Computed values

WMo$_2$STe$_4$Se (space group Cm) by r2SCAN+rVV10 -> formation energy -0.42 eV/atom
Nb$_3$Ni (space group Pm$\bar{3}$n) by BEEF-vdW -> density of states within about 0.4 eV of the Fermi level 1.162 states/eV per atom
SrHOBr (space group P6$_3$mc), (11$\bar{2}$0) slab, 8.3-Å-thick slab by SevenNet-0 (machine-learned potential) -> surface energy 0.36 J/m2
TiRu$_3$O$_8$ (space group P2/m), neutral V$_\text{O}$ defect (site 2 of 4), supercell size: 48 atoms, reference: pure elements by DFT-r2SCAN -> formation energy 3.13 eV
CaSn$_2$Bi$_2$ (space group Cmcm), (001) slab, 9.2-Å-thick slab by DFT-PBEsol -> calculated band gap 0.00 eV
Fe$_6$PdPt$_3$Ni$_4$ (space group P1) by MACE-MPA-0 (machine-learned potential) -> shear modulus (Hill average) 69.45 GPa, Young's modulus (Hill average) 185.1 GPa, highest zone-centre vibration of the computed cell 240.3 cm⁻¹, energy of mixing from Fe3Pt2Ni2 and Fe3Pd2Ni2 in the C2/m structure -0.235 meV/atom, Poisson's ratio (Hill average) 0.333, longitudinal speed of sound in a polycrystal 4.901 km/s
SrCd$_2$ (space group Imma), (110) slab, 6.4-Å-thick slab by DFT-r2SCAN -> density of states within about 0.2 eV of the Fermi level 0.649 states/eV per atom
Au3Ag2In (space group P-6m2), (11-20) surface, 8.9 Å film by r2SCAN+SOC -> density of states within about 0.2 eV of the Fermi level 0.321 states/eV per atom
BiF$_3$ (space group Cmcm), (100) slab, 9.5-Å-thick slab by HISS+SOC -> calculated band gap 5.92 eV
VPO$_4$F (space group C2/c) by DFT-PBEsol -> lattice constant a 7.160 Å, lattice constant b 7.221 Å, lattice constant c 7.175 Å
TaCoCuAl (space group P4mm) by TM -> density of states within about 0.4 eV of the Fermi level 0.639 states/eV per atom
TiSnSe$_4$ (space group P$\bar{3}$m1), Ta$_\text{Ti}$ defect, 1-in-6 replacement by rVV10 -> substitution energy 1.08 eV
L12 Pd$_3$Ag by DFT-HSE06 -> calculated band gap 0.00 eV
CaAu$_2$Si$_2$ (space group I4/mmm), (100) slab, 8.6-Å-thick slab by r2SCAN+SOC -> work function 4.22 eV
Mo4Ge3Si5 (space group P4mm), neutral Mo-on-Ge antisite (site 3 of 3), 48-atom cell by DFT (LDA) -> density of states within about 0.4 eV of the Fermi level 0.256 states/eV per atom
B-Nb$_2$O$_5$, Re$_\text{Nb}$ defect, 1-in-8 replacement by DFT-r2SCAN (remark: doubtful: two programs disagree under PBEsol) -> largest spin moment on one atom 1.420 μB
La5GaSe4 (space group I4/m), (100) surface, 9.6 Å film by DFT-HSE06 -> calculated band gap 0.00 eV
RuBiAs (space group P2$_1$/c), (010) slab, 6.4-Å-thick slab by DFT-HSE06 -> density of states within about 0.2 eV of the Fermi level 0.373 states/eV per atom
Ni$_4$CuAl$_3$ (space group P4/mmm), (110) slab, 10.2-Å-thick slab by DFT-HSE06 -> density of states within about 0.2 eV of the Fermi level 0.376 states/eV per atom
Ti$_2$Ta$_3$Si$_4$ (space group P2$_1$/c) by DFT-r2SCAN -> calculated band gap 0.00 eV
BaAuGa (space group P2$_1$3), neutral V$_\text{Ba}$ defect, 24-atom supercell by DFT-PBEsol -> mean outward shift of the defect site's first shell of neighbours -0.017 Å, largest shift of a host atom 0.195 Å
Hf$_2$GeAs$_3$ (space group P$\bar{4}$m2), neutral V$_\text{Hf}$ defect, 24-atom supercell by OFR2 (remark: doubtful: the average over energy may be far from the value at the Fermi level itself, and can even change the other way) -> density of states within about 0.4 eV of the Fermi level 0.376 states/eV per atom
ordered CdGe$_{0.5}$Si$_{0.5}$P$_2$ (space group I$\bar{4}$) by DFT-PBEsol -> formation energy -0.15 eV/atom
CaZrP$_2$, film with its surfaces parallel to the (11$\bar{2}$0) planes, approximately 9 Å thick, indexed in the ordered unit cell, with Cd on the outermost Ca sites by DFT-HSE06 -> calculated smallest direct gap 0.362 eV
HfPtCuIn (space group F-43m) by DFT-r2SCAN -> density of states within about 0.2 eV of the Fermi level 0.343 states/eV per atom, mean Fermi velocity 4.942 10⁵ m/s
La6PAs5 (space group C2/m) by DFT-r2SCAN -> shortest distance between two atoms 3.061 Å
NpSb (space group Fm$\bar{3}$m), (001) slab, 15.3-Å-thick slab by DFT-PBEsol -> calculated band gap 0.00 eV
HfZrAg (space group I4mm) by DFT-PBEsol -> elastic constant C13 104.7 GPa, elastic constant C33 151.8 GPa, elastic constant C44 74.15 GPa, Poisson's ratio (Hill average) 0.317, longitudinal speed of sound in a polycrystal 4.229 km/s, transverse speed of sound in a polycrystal 2.188 km/s
MgLaCu (space group P$\bar{6}$2m), (10$\bar{1}$0) slab, 13.2-Å-thick slab by DFT (LDA) (remark: doubtful: it includes the strain energy of another functional's geometry) -> surface energy 1.16 J/m2
SrInAlGe2 (space group P3m1), Tl substituting for Al, 1 in 9 by DFT-HSE06 -> density of states within about 0.4 eV of the Fermi level 0.093 states/eV per atom
TiVGe (space group Pnma) by DFT-r2SCAN -> formation energy -0.62 eV/atom
Sc3Ir2In3 (space group P-62m), (10-10) surface, 6.4 Å film by DFT-r2SCAN -> mean distance to the nearest neighbour 2.680 Å, distance between the film's outermost nuclei 5.128 Å, shortest distance between two atoms 2.588 Å